DFT results

At the PET-OMat-S (machine-learned potential) level, monoclinic Rb2PbSn2Se4 [C2/m] shows an E_f of -0.73 eV atom⁻¹. At the PBEsol level, tetragonal Hf4Mn [I4/m] shows an E_f of -0.05 eV atom⁻¹.